Calculated properties

Li₂Rb₂AsBr (space group R3m) by GGA-PBE -> formation energy per atom -0.7 eV per atom
Cu₅In₂Gd₃Se₈ (space group Cm) by PBE+U -> formation energy per atom -1.1 eV per atom
SnSi₇ (space group Cm) by DFT-LDA -> formation energy per atom 0.1 eV per atom
Y₂LiNaS₄ (space group P1), P1 order by GGA-PBEsol (remark: doubtful: it relaxed to a cell whose proportions differ from the given one's by over 8%) -> formation energy per atom -1.9 eV per atom
HfWCrC3 (space group P3m1) by PET-OMat-S (machine-learned potential) -> formation energy per atom -0.2 eV per atom
AlInSb₂ (space group R3̄m) by GGA-PBE (remark: doubtful: it includes the strain energy of another functional's geometry) -> formation energy per atom 0.0 eV per atom
InAl3B2N6 (space group Cm) by PET-MAD-S 1.6 (machine-learned potential) -> formation energy per atom -0.8 eV per atom
Fe2CoNiB4 (space group Pm) by PET-OMat-S (machine-learned potential) -> formation energy per atom -0.3 eV per atom
Nb₂C (space group P3̄m1) by AM05 (remark: doubtful: it includes the strain energy of another functional's geometry) -> formation energy per atom -0.6 eV per atom; vs lab value: Nb2C (α, orthorhombic): formation enthalpy -191.5 kJ/mol, or -0.6616 eV/atom
KAgNiP2 (space group I-4m2) by GGA-PBEsol -> formation energy per atom -0.2 eV per atom
Ni3Cu (space group P-6m2) by BLYP (remark: doubtful: it includes the strain energy of another functional's geometry) -> formation energy per atom 0.1 eV per atom
TiZrSi₂ (space group Pmmm) by r2SCAN meta-GGA -> formation energy per atom -0.5 eV per atom
Zn₂CdO₃ (space group Imm2) by SevenNet-l3i5 (machine-learned potential) -> formation energy per atom -1.3 eV per atom
Zr₂HfSiO₈ (space group P4̄m2) by GGA-PBEsol -> formation energy per atom -3.1 eV per atom
Al₄C₂Ge (space group R3m) by MACE-MPA-0 (machine-learned potential) (remark: doubtful: it includes the strain energy of another functional's geometry) -> formation energy per atom 0.1 eV per atom
Eu2Zn3Ge (space group Pmc21) by PBE+U -> formation energy per atom -0.4 eV per atom